Simulation summary

formula & space group & method & largest atomic moment [μB] & magnetisation [T] & lead of parallel spins over the best other order [meV per magnetic atom] \\
\hline
orthorhombic Al2Ni2O5 & Pmma & r²SCAN+U & 1.68 & 0.00 & -70 \\